Simulation summary

a Si vacancy near the interface of SiO2 on Si(111), 1.9 Å into the Si from interface 1, at a site bonded to 4 Si by TASK (remark: one site in one model; one charge is only metastable; the same calculation in HSE06 missed its lab check) -> ε(+2/+1) − E_VBM, Si -0.30 eV